- AlB2-type hafnium diboride: LDA density of states within about 0.2 eV of the Fermi energy 0.092 states/eV per atom
- vacancy-ordered double perovskite cesium hexachloromolybdate(IV): PBE density of states within about 0.2 eV of the Fermi energy 0.768 states/eV per atom, spin polarisation in the vicinity of the Fermi level 100 %, isotropic shear modulus μ (Hill approximation) 3.53 GPa, modulus of elasticity (Hill average) 9.30 GPa, c11 11.45 GPa, c12 6.98 GPa
- InGa₃N₄ (#8), under biaxial strain of -3% in the (100) plane: GFN1-xTB (tight binding) mean atomic volume 13.3 A^3/atom
- WO2F2 (Pmc21), +2% biaxial strain in the (100) plane: rev-vdW-DF2 lattice parameter a 6.481 angstrom, b lattice parameter 3.964 angstrom, cell length c 7.857 angstrom, density ρ 4.176 g/cm^3, mean nearest-neighbor separation 1.815 angstrom, minimum distance from W to its nearest neighbors 1.775 angstrom
- anatase-type zirconia (#141): optB88-vdW (remark: doubtful) directionally averaged hole effective mass (harmonic mean) 1.878 m₀
- Sn₃PtSe₈ (#12), under biaxial strain of -0.5% in the (001) plane: rev-vdW-DF2 distance from Pt to its farthest first-shell neighbor 2.540 angstrom, lattice strain Δd/d_0 of the (001) planes 0.247 %
- SbNiS₃ (#12), under an applied pressure of 1.5 GPa: optB86b-vdW calculated band gap 0.00 eV
- TaNbP₂ (#44): SevenNet-l3i5 (machine-learned potential) formation energy -0.97 eV per atom
- SrBaNb2O6 (Fm-3m): MACE-MPA-0 (machine-learned potential) (remark: without LO-TO splitting) highest phonon wavenumber at q = 0 (without LO–TO splitting) 657 cm^-1
- Sn2CO6 (C222): PBE mean atomic volume 16.9 A^3/atom
- wurtzite aluminum arsenide: PBEsol static dielectric constant 11.5 [experiment: AlAs (F-43m): static permittivity 10.06 (300 K)]
- SnSi3O8 (Cmmm), -1% biaxial strain in the (001) plane: PET-OMat-S (machine-learned potential) strain energy 2.309 meV per atom, direction-averaged in-plane stress σ_ip (positive for tension) -4.188 GPa